DFT results

Within LDA on r²SCAN+rVV10 geometries, the 180° domain wall on (010) in polar orthorhombic (Pca21) HfO2 (tetragonal mode keeps its sign, polar-layer registry maintained, lattice strain of 0% in a and -3% in b, normal to the polar direction) (remark: not checked against measurements; may be far too low, as this method favours a form midway through the step) is found to have a barrier for the whole wall to move one step (with oxygen staying in its cation tetrahedron) of 72.1 mJ/m².